Simulation summary

1. NbVCrRu (space group P4mm): r²SCAN volume 14.1 Å³/atom
2. matlockite-type lead fluoride iodide: r²SCAN+rVV10 mean electron mass 0.38 m_e
3. K2Pu2HfSe6 (space group C2/m): r²SCAN+rVV10 electron mass (along a) 26 m_e, electron mass (along b) 50 m_e
4. BaSr2Zn4 (space group Immm): r²SCAN elastic constant (C11) 33.0 GPa, elastic constant (C12) 21.8 GPa, elastic constant (C13) 22.9 GPa, elastic constant (C22) 45.9 GPa, elastic constant (C23) 25.3 GPa, elastic constant (C33) 33.1 GPa